Calculated properties

## Ca2Pt2Cd (space group Immm), (101) top surface, current in that plane and perpendicular to [11-1], single crystal with fully diffuse surfaces
r2SCAN + a Boltzmann size-effect model results
remark: not checked against measurements; its bulk resistivity comes from a calculation that missed its lab check
thin-film resistivity at 295 K (5 nm thick): 25.2 μΩ cm
thin-film resistivity at 295 K (10 nm thick): 18.5 μΩ cm
thin-film resistivity at 295 K (20 nm thick): 14.8 μΩ cm